compound & system & theory & remark & minimum bond distance r_min(Mo–F) [Å] & longest Mo-F bond distance [Å] & adsorbate–surface Mo–O bond length [Å] & vertical position with respect to the top non-H surface atom prior to adsorption [Å] \\
\hline
clean hexagonal La2O3(0001) & Mo atom (in F5Mo; bonded to 5 F, and to O of the surface) of reacted MoF6 (split into F5MoO (with O from the slab, on La) and F (on La)), coverage 0.83 per nm² & r2SCAN+rVV10 & other products may be lower & 1.83 & 2.07 & 1.66 & 2.6 \\